| compound | symmetry | case | method | remark | result |
|---|---|---|---|---|---|
| InSn5Y8 | #82 | neutral Y-on-Sn antisite (Y(Sn)) (site 2 of 2), periodic cell with 28 atoms | LDA | - | density of states within about 0.4 eV of the Fermi level 0.816 states/eV per atom |
| CuO8P2Sr2 | #12 | Si substitutional on P (Si(P)), 1 in every 4 substituted | r2SCAN | not the ground state | calculated widest gap near the Fermi level 3.119 eV; calculated gap between filled and empty levels 0.000 eV |